Calculated properties

Formula; Symmetry; System; Theory; Remark; Result
(110) ScHfAg surface; #62; slab thickness = 8.5 Å; r2SCAN meta-GGA; -; "average nearest-neighbour interatomic distance 2.869 Å; separation of the film's two opposite outermost atomic planes 7.723 Å; minimum distance between any two atoms 2.806 Å"
InAlSe3; -; point defect As_Se (next to 3 Al) in a sheet, doped with 2.78% arsenic; HSE06 hybrid DFT; doubtful: the k-mesh, or the interpolation on it, may be too coarse; theoretical widest band gap in the vicinity of the Fermi level 2.072 eV
ScNiAl4; #11; -; MACE-MPA-0 (machine-learned potential); -; bulk modulus 99 GPa
Nb3Mo2CrN6; #12; -; HSE06 hybrid DFT; "not the ground state; doubtful"; density of states within about 0.4 eV of the Fermi energy 0.351 states/eV per atom
Zn3Mo2O9; P21/m; Ga substituting for Mo (site 2 of 2), 1 in 4; GGA-PBEsol; -; "theoretical widest band gap in the vicinity of the Fermi level 2.625 eV; theoretical energy gap between occupied and unoccupied states 0.000 eV"
ZrPd2Sb; #194; neutral point defect Sb_Pd, 32-atom simulation cell; r2SCAN meta-GGA; -; density of states within about 0.4 eV of the Fermi energy 0.415 states/eV per atom
Hf3Zr2C4N; R-3m; neutral C vacancy (next to 6 Hf), 30-atom cell, from the pure elements; r2SCAN+D3(BJ)-ATM+SOC; doubtful: it includes the strain energy of another functional's geometry; ΔE_f 1.7 eV
Na4HF3; #221; point defect Li_Na (next to 4 F and 2 H), 1/16 substitution; WC; doubtful: it includes the strain energy of another functional's geometry; substitution energy -0.2 eV
(010) MgCdSeTe surface; #9; slab thickness = 13.2 Å; r2SCAN meta-GGA; -; surface energy σ 0.4 J/m^2
Sn2SiGe2; #8; -; GGA-PBEsol; -; bulk modulus 57 GPa
(010) YAsSe surface; #62; slab thickness = 3.9 Å; GGA-PBEsol; -; ionisation energy 5.1 eV
Cs2InBr2Cl3; #42; -; PBE0; doubtful: it relaxed to a cell whose proportions differ from the given one's by over 8%; theoretical electronic band gap 5.4 eV
Zr3Ta4C7; #12; point defect Ti_Zr (site 1 of 2), 1/9 substitution; HSE06 hybrid DFT; -; density of states within about 0.4 eV of the Fermi energy 0.216 states/eV per atom
TaWCr2; P4/mmm; neutral Ta vacancy, 32-atom cell; r2SCAN meta-GGA; -; "average outward movement of the atoms coordinating the defect site -0.042 Å; maximum host-atom displacement 0.043 Å"
Au15AgIn4; #123; neutral point defect Au_In (site 1 of 2), 40-atom simulation cell; BEEF-vdW; -; density of states within about 0.4 eV of the Fermi energy 0.316 states/eV per atom
SrAu3; #166; -; TM; doubtful: it includes the strain energy of another functional's geometry; E_f -0.4 eV atom⁻¹